DFT results

Compound  Space group  Case  Functional  Remark  Result
RhPtBa2N2  Pmmm  -  DFT-r2SCAN  -  lowest plasmon excitation energy 20.96 eV; hyperbolic bandwidth 1.29 eV
Ir2CaSi2  I4/mmm  193Ir Mössbauer spectrum  DFT-r2SCAN  -  iridium quadrupole splitting Δ 0.69 mm/s; electric field gradient (EFG) Vzz at iridium nuclei 4.47 ×10²¹ V/m²; (Vxx − Vyy)/Vzz at the Ir site 0.00
Ir2ScSiB  I4mm  193Ir Mössbauer spectrum  DFT-r2SCAN  -  iridium quadrupole splitting Δ 1.83 mm/s; electric field gradient (EFG) Vzz at iridium nuclei 11.5 ×10²¹ V/m²; (Vxx − Vyy)/Vzz at the Ir site 0.47
MgOs3B4  Cmcm  -  r2SCAN + SOC  The undoped crystal's own electrons and holes change the coefficient by 10 μV/K or more up to 10²¹ per cm³ at 300 K, up to 10²¹ at 600 K and up to 10²¹ at 900 K, and the second set's often at heavier doping and lower temperature too. Those values, of which some even have their sign reversed, hang on the overlap, and on giving electrons and holes the same relaxation time. r2SCAN can close a real gap. HSE06 gives these bands no gap  intrinsic Seebeck coefficient at 900 K 1 uV/K
Zn2SiO4-II  -  Cl-for-O substitution, in the growth limit that most favours this defect  r2SCAN with HSE06 band edges  -  E_form (EF at midgap) 1.01 eV
Tl(0001)–monolayer ZrNCl interface  -  -  r2SCAN+rVV10  -  change in E_vac after adding the 2D layer 1.151 eV
Pt2IrNi  Cmmm  -  DFT-r2SCAN  -  magnitude of the Ir quadrupole coupling constant 51.4 MHz; maximum iridium nuclear quadrupole resonance (NQR) frequency 28.1 MHz; electric field gradient (EFG) Vzz at platinum nuclei -2.35 ×10²¹ V/m²; (Vxx − Vyy)/Vzz at the Pt site 0.31
HgCu2SiTe2Se2  Fmm2  -  r2SCAN+rVV10  -  rms vibrational amplitude of Cu in the a direction at 298 K 0.134 Å; RMS atomic displacement (Cu, b axis, 298 K) 0.138 Å; rms thermal displacement of Cu atoms parallel to c at 298 K 0.144 Å; rms vibrational amplitude of Hg in the a direction at 298 K 0.211 Å; RMS atomic displacement (Hg, b axis, 298 K) 0.131 Å; rms thermal displacement of Hg atoms parallel to c at 298 K 0.159 Å
Zn2CdS3  Cc  -  DFT-r2SCAN  -  rms vibrational amplitude of Cd in the a direction at 298 K 0.117 Å; RMS atomic displacement (Cd, b axis, 298 K) 0.116 Å; rms thermal displacement of Cd atoms parallel to c at 298 K 0.120 Å; rms vibrational amplitude of Zn in the a direction at 298 K 0.107 Å; RMS atomic displacement (Zn, b axis, 298 K) 0.107 Å; rms thermal displacement of Zn atoms parallel to c at 298 K 0.108 Å
greenockite (CdS)  -  -  r2SCAN+rVV10 and r2SCAN  -  effective mass of the hole polaron 1.5 m0
Zn4Au2Y  Cmmm  197Au Mössbauer spectrum  DFT-r2SCAN  -  gold quadrupole splitting Δ -1.74 mm/s; electric field gradient (EFG) Vzz at gold nuclei -16.3 ×10²¹ V/m²; (Vxx − Vyy)/Vzz at the Au site 0.14
YAuGeTe3  P21/m  197Au Mössbauer spectrum  r2SCAN+rVV10  -  gold quadrupole splitting Δ 3.22 mm/s; electric field gradient (EFG) Vzz at gold nuclei 29.1 ×10²¹ V/m²; (Vxx − Vyy)/Vzz at the Au site 0.51
junction between In0.25Al0.75As0.375P0.625 and GaAs, coherently strained to (001)-oriented GaAs  -  -  HSE06 + SOC  -  electron barrier from In0.25Al0.75As0.375P0.625 into GaAs -0.076 eV
Ga3Rh4Co  Pmmm  -  DFT-r2SCAN  -  Fermi-level DOS projected onto Co 3d orbitals (per eV per Co atom) 0.72; Fermi-level DOS projected onto Rh 4d orbitals (per eV per Rh atom) 0.31; Fermi-level DOS projected onto Ga 4s orbitals (per eV per Ga atom) 0.017; Fermi-level DOS projected onto Ga 4p orbitals (per eV per Ga atom) 0.072
RhGeTe3  R-3  interstitial H atom  DFT-HSE06  -  transition level ε(+1/0) measured from the VBM 0.28 eV; transition level ε(+1/0) measured down from the CBM 0.31 eV; transition level ε(0/−1) measured from the VBM 0.36 eV; transition level ε(0/−1) measured down from the CBM 0.23 eV
La2Pt4AuSn3  P-4m2  197Au Mössbauer spectrum  DFT-r2SCAN  -  gold quadrupole splitting Δ 1.28 mm/s; electric field gradient (EFG) Vzz at gold nuclei 12.0 ×10²¹ V/m²; (Vxx − Vyy)/Vzz at the Au site 0.00
BaLaMg2  P4/mmm  -  DFT-r2SCAN  -  magnitude of the La quadrupole coupling constant 34.7 MHz; maximum lanthanum nuclear quadrupole resonance (NQR) frequency 7.43 MHz; electric field gradient (EFG) Vzz at magnesium nuclei -0.16 ×10²¹ V/m²; (Vxx − Vyy)/Vzz at the Mg site 0.00; magnitude of the Mg quadrupole coupling constant 0.761 MHz; maximum magnesium nuclear quadrupole resonance (NQR) frequency 0.228 MHz
RuOCl2  Immm  -  r2SCAN+rVV10 shifted to the HSE06 gap  -  refractive index at 589 nm 6.37
Sc2Zr8O19  P-4m2  electrons  r2SCAN + SOC  -  peak thermoelectric power factor per relaxation time at 300 K 2.3 ×10¹⁰ W/(m K² s); peak thermoelectric power factor per relaxation time at 600 K 4.5 ×10¹⁰ W/(m K² s); peak thermoelectric power factor per relaxation time at 900 K 6.6 ×10¹⁰ W/(m K² s)
GaIrNi3  P2_1/c  -  DFT-r2SCAN  -  electric field gradient (EFG) Vzz at iridium nuclei 7.03 ×10²¹ V/m²; (Vxx − Vyy)/Vzz at the Ir site 0.71; magnitude of the Ir quadrupole coupling constant 139 MHz; maximum iridium nuclear quadrupole resonance (NQR) frequency 74.9 MHz
IrScLaO6  P-31c  -  DFT-r2SCAN  -  electric field gradient (EFG) Vzz at iridium nuclei -0.50 ×10²¹ V/m²; (Vxx − Vyy)/Vzz at the Ir site 0.42; magnitude of the Ir quadrupole coupling constant 9.79 MHz; maximum iridium nuclear quadrupole resonance (NQR) frequency 5.04 MHz
PuSr2Li2N4  C2/m  -  r2SCAN shifted to the HSE06 gap  -  coefficient of direct absorption for 589 nm light 26 per μm
Ga4MnSc  Pmma  -  DFT-r2SCAN  -  ρλ along the worst axis 32.4 ×10⁻¹⁶ Ω m²
Cu2Ga2Te3S  C2  -  r2SCAN+rVV10  -  rms atomic displacement of copper per Cartesian direction at 0 K 0.052 Å; rms atomic displacement of gallium per Cartesian direction at 0 K 0.045 Å; rms atomic displacement of tellurium per Cartesian direction at 0 K 0.038 Å; rms atomic displacement of sulfur per Cartesian direction at 0 K 0.050 Å
SrCuScS3  Cmcm  holes  HSE06 + SOC  -  peak τ-scaled power factor σS²/τ at 300 K under the constraint abs(S) ≥ 100 μV K⁻¹ 7.4 ×10¹⁰ W/(m K² s)
CdMgSi2P4  I-4  -  DFT-r2SCAN  -  effective mass of the hole polaron 0.56 m0
ZnCo2Nb2  P4/mbm  -  DFT-r2SCAN  The state that began with all its spins parallel has moments of quite other sizes, and lies 31 meV per spin above this order in r2SCAN, which is far less than in the model. So its spins don't follow the model, and none of these values can be relied on  Weiss constant θ -205 K; width of the magnon spectrum 546 meV; maximum magnon propagation speed 180 km/s; minimum spin-wave velocity 62 km/s
YPtAu  I4mm  197Au Mössbauer spectrum  DFT-r2SCAN  -  gold quadrupole splitting Δ -1.48 mm/s; electric field gradient (EFG) Vzz at gold nuclei -13.9 ×10²¹ V/m²; (Vxx − Vyy)/Vzz at the Au site 0.00
Zn2IrRh9  P4/mmm  193Ir Mössbauer spectrum  DFT-r2SCAN  -  iridium quadrupole splitting Δ -0.23 mm/s; electric field gradient (EFG) Vzz at iridium nuclei -1.51 ×10²¹ V/m²; (Vxx − Vyy)/Vzz at the Ir site 0.00
YbPo  Fm-3m  -  HSE06 + SOC  -  intrinsic carrier conc. (T = 300 K) 1.7e+15 cm^-3; intrinsic carrier conc. (T = 600 K) 3.7e+17 cm^-3
NiAs-type FeSb  P6_3/mmc  -  r2SCAN + SOC  -  MAE density 1.78 MJ/m³
CaB2O4  Pbcn  holes  HSE06 + SOC  -  thermoelectric power at 300 K and a carrier density of 1e+18 cm⁻³ 666 uV/K; thermoelectric power at 300 K and a carrier density of 1e+19 cm⁻³ 468 uV/K; thermoelectric power at 300 K and a carrier density of 1e+20 cm⁻³ 274 uV/K; thermoelectric power at 300 K and a carrier density of 1e+21 cm⁻³ 109 uV/K